Computed values

PBE+D3 gives bcc W a bulk elastic modulus of 322 GPa. Experimentally, it has a bulk modulus of 311.5 GPa (273 K, adiabatic, from single-crystal elastic constants).

r²SCAN0 gives zinc-blende InAs in F-43m a bulk elastic modulus of 64 GPa. When it is measured, the bulk modulus is 58 GPa (cubic).